crystal; symmetry; case; functional; remark; result
Al2Ca3Ge2; Immm; -; r²SCAN; -; N(E) within ~0.4 eV of EF 0.263 states/eV per atom
cobalt (Co); Fm-3m; substitutional Ge (Ge(Co)), 1 out of 27; GGA-PBE; -; "N(E) within ~0.4 eV of EF 1.144 states/eV per atom; near-EF spin polarization -63.98 %; net spin magnetisation per cell 41.12 μ_B; highest spin moment of any atom 1.665 μ_B"
Hf2ZrCN2; P3m1; -; BLYP; -; N(E) within ~0.4 eV of EF 0.285 states/eV per atom
Ti3CN2; P-3m1; Hf substituting for Ti (Hf(Ti)) (next to 6 N), 1 out of 12; r²SCAN; -; N(E) within ~0.4 eV of EF 0.356 states/eV per atom
C15 HfZn2; Fd-3m; -; r²SCAN; doubtful; N(E) within ~0.4 eV of EF 0.852 states/eV per atom
NbReSi; P31m; -; GGA-PBE; -; N(E) within ~0.4 eV of EF 0.586 states/eV per atom
TaSeTe; P-6m2; -; DFT-LDA; doubtful; N(E) within ~0.4 eV of EF 0.779 states/eV per atom
Al2TaTi; Pmmm; Hf substituting for Ta (Hf(Ta)), 1 out of 8; r²SCAN; -; N(E) within ~0.4 eV of EF 0.591 states/eV per atom